amorphous SiO$_2$ surface bearing 4.1 OH groups per nm², tricarbonyl(trimethylenemethane)ruthenium adsorbed on a full inhibitor layer of benzotriazole (bound by benzotriazole + OH* → C6H4N3* + H2O; 2.1 per nm²), 1.45 nm² of surface per supercell | optB88-vdW//r²SCAN+rVV10 (remark: not checked against measurements; one patch of a glass that a learned potential made; the slab has a lower form) | molecular adsorption energy (negative if bound): -1.06 eV